r2SCAN predicts that an O atom (bonded to 2 In and 2 Zn; 3.94 Å from the defect) at interstitial H (charge +1; as a hydroxyl; nearest metals Ga at 2.3 Å, In at 2.5 Å, In at 2.8 Å, In at 3.1 Å and Zn at 3.2 Å) in amorphous InGaZnO4 (cooled at 3 K/ps) (remark: such values missed their lab check; a learned potential made the glass) has a nuclear quadrupole coupling constant C_Q of ¹⁷O of 1.92 MHz and an asymmetry parameter η of the electric field gradient tensor of 0.70.